{"compound": "Cs-Bi compound Cs5Bi2", "space_group": "R-3m", "method": "r2SCAN meta-GGA", "ΔE_f [eV/atom]": -0.51}
{"compound": "scandium carbide Sc4C3", "space_group": "I-43d", "method": "r2SCAN meta-GGA", "ΔE_f [eV/atom]": -0.64}
{"compound": "Nd3Ga3Al2SnO14", "space_group": "P321", "method": "r2SCAN meta-GGA", "ΔE_f [eV/atom]": -2.88}
{"compound": "CoCrO4 (cobalt chromate)", "space_group": "Cmcm", "method": "r2SCAN meta-GGA", "ΔE_f [eV/atom]": -1.65}
{"compound": "magnesium rhodium germanide Mg2RhGe", "space_group": "P63/mmc", "method": "r2SCAN+rVV10", "ΔE_f [eV/atom]": -0.52}
{"compound": "Ge1 S5 Sc6", "space_group": "C2/m", "method": "r2SCAN meta-GGA", "ΔE_f [eV/atom]": -1.94}
{"compound": "magnesium indium sulfide Mg2In2S5", "space_group": "P-3m1", "method": "r2SCAN meta-GGA", "ΔE_f [eV/atom]": -1.15}
{"compound": "Y-Pd-Ga compound Y4Pd3Ga", "space_group": "Pmm2", "method": "r2SCAN meta-GGA", "ΔE_f [eV/atom]": -0.86}
{"compound": "rhodium tin antimonide Rh2SnSb", "space_group": "Pmc21", "method": "r2SCAN meta-GGA", "ΔE_f [eV/atom]": -0.55}
{"compound": "BiCu7O12", "space_group": "Im-3", "method": "r2SCAN+U", "ΔE_f [eV/atom]": -0.63}
{"compound": "calcium platinum oxide CaPtO3", "space_group": "Cmcm", "method": "r2SCAN+rVV10", "ΔE_f [eV/atom]": -1.85}
{"compound": "double perovskite NaLa2TaO6", "method": "r2SCAN meta-GGA", "ΔE_f [eV/atom]": -3.35}
{"compound": "copper magnesium indium selenide CuMg2InSe4", "space_group": "I-42m", "method": "r2SCANh", "ΔE_f [eV/atom]": -1.05}
{"compound": "Bi3 Cu2 O14 Sb3", "space_group": "R-3m", "method": "r2SCAN+rVV10", "ΔE_f [eV/atom]": -1.39}
{"compound": "tin sulfide Sn2S", "space_group": "Cmcm", "method": "optB86b-vdW", "ΔE_f [eV/atom]": -0.10}
{"compound": "Cs6HgO2", "space_group": "P-31m", "method": "rev-vdW-DF2", "ΔE_f [eV/atom]": -0.81}
{"compound": "Dy-Zr-Sn compound DyZrSn", "space_group": "P4/nmm", "method": "r2SCAN meta-GGA", "ΔE_f [eV/atom]": -0.70}
{"compound": "Ta-Ni-In compound TaNi6In", "space_group": "P63/mmc", "method": "r2SCAN+rVV10", "ΔE_f [eV/atom]": -0.18}
{"compound": "magnesium hafnium boride MgHfB4", "space_group": "Immm", "method": "r2SCAN meta-GGA", "ΔE_f [eV/atom]": -0.58}
{"compound": "Co-Ir compound Co2Ir", "space_group": "Cm", "method": "r2SCAN meta-GGA", "ΔE_f [eV/atom]": 0.02}
{"compound": "Li5 O5 Sb1", "space_group": "C2/c", "method": "r2SCAN meta-GGA", "ΔE_f [eV/atom]": -2.04}
{"compound": "Ba-Pd-Cu compound Ba2PdCu", "space_group": "P63/mmc", "method": "vdW-DF3-opt2", "ΔE_f [eV/atom]": -0.34}
{"compound": "lithium yttrium silicide LiY2Si2", "space_group": "P4/mbm", "method": "r2SCAN meta-GGA", "ΔE_f [eV/atom]": -0.71}
{"compound": "Eu1 Li2 Si1 Te4", "space_group": "I-42m", "method": "r2SCAN meta-GGA", "ΔE_f [eV/atom]": -0.98}